When the reaction Ga(CH3)2* → GaCH3* + CH3* (decomposition of an adsorbed fragment; the group's CH3 moves to a surface Ga atom that is three or more bonds from its site, and its Ga atom bonds to a surface Sb atom that is two bonds from its site) at two bonded surface atoms (Ga-CH3 and Sb-Ga(CH3)2) on otherwise unpassivated GaSb(110) surface (1.58 nm² surface cell) is calculated with r2SCAN+rVV10, the length of the new C-Ga bond in the product is 1.99 Å and the length of the new Ga-Sb bond in the product is 2.75 Å.